Simulation summary

| crystal | symmetry | case | functional | remark | result |
|---|---|---|---|---|---|
| ordered Mg0.25Zn0.75O(010) surface | Amm2, No. 38 | 3.8-Å-thick slab | MACE-MPA-0 (machine-learned potential) | doubtful: the cell's symmetry or starting geometry may have kept it from a lower structure | surface energy 2.34 J/m² |
| WMoSSe3 | P3m1 | Nb substituting for Mo, 1 in 4 | PBE+D3(BJ) | - | lattice constant a 3.264 Å; lattice constant c 12.52 Å; mean distance from the doped site to its 6 nearest neighbours 2.555 Å; change in volume per atom 0.494 % |